DFT results

We ran r2SCAN on cleavage through a sheet of Ag on Al sites in the (111) plane of cubic aluminum (Fm-3m, No. 225) (silver sheet concentration 3.63/nm², equivalent to 1 in every 4 primitive planar cells, neutral supercell, split at an interlayer distance of 2.30 Å and then relaxed, Ag on the exposed face) and found that its Bader charge of Ag is -0.83 e, its shortest Ag-Al distance is 2.821 Å and its height of Ag above the outermost host atom is 0.07 Å.
We ran r2SCAN on Ag on Ru's site at the coherent twin boundary on (10-11) in hexagonal ruthenium (P63/mmc, No. 194) and found that its Bader charge of Ag (on the tighter site in the fault plane) is -0.16 e, its distance from Ag to its nearest atom (on the tighter site in the fault plane) is 2.604 Å, its Bader charge of Ag (far from the fault) is -0.12 e, its distance from Ag to its nearest atom (far from the fault) is 2.699 Å and its relaxation volume (far from the fault) is 3.1 Å³.